titanium-doped germanium (Fd-3m) with a substitutional dopant concentration of 3.4×10²⁰ cm⁻³ (0.781 at.%), neutral dopants in a periodic supercell, undoped r2SCAN lattice parameters, without SOC, CBM taken at L | LAK on r²SCAN geometries (remark: not checked against measurements) | height of the zone-center valley above the bottom of the conduction band in the pure host: 0.032 eV | change with doping in the energy of the zone-centre valley relative to the conduction band edge: 0.003 eV | energy separation of the Δ valley at 0.81 ΓX from the conduction band edge in the undoped material: 0.300 eV | Δ-valley shift with respect to the CB edge due to doping (valley at 0.81 of Γ→X): 0.094 eV